r²SCAN run on rearranged form of bare β-Si3N4(0001), one impact of a neutral 25 eV O atom, incident along the normal, on a line that passes 1.78 Å from N 0.8 Å below the top and 0.46 Å from Si 1.9 Å below the top, slab at 0 K (remark: not checked against measurements; one trajectory, not a mean) finished: lasting energy change of the relaxed slab holding the O and whatever left it, at rest, relative to the untouched slab and the free projectile = -4.31 eV
RPBE on r2SCAN geometries run on clean (100) surface of silicon with buckled dimers in a p(2×2) arrangement, one impact of a neutral 50 eV Kr atom, normal incidence, impact line 1.79 Å from a top Si atom and 0.84 Å from another Si atom 1.4 Å below the top, slab at 0 K (remark: not checked against measurements; a longer run might end differently; not converged with the k-mesh; one trajectory, not a mean) finished: E(relaxed slab) + E(departed species at rest) − E(initial slab) − E(free projectile) = 8.22 eV
r²SCAN run on rearranged form of amorphous SiO2 with F, one impact of a neutral 25 eV Kr atom, incident along the normal, on a line that passes 0.56 Å from F 1.4 Å below the top and 0.92 Å from Si 2.3 Å below the top, slab at 0 K (remark: not checked against measurements; the slab is thin for this impact; one trajectory, not a mean; a learned potential made the glass) finished: E(relaxed slab) + E(departed species at rest) − E(initial slab) − E(free projectile) = 3.90 eV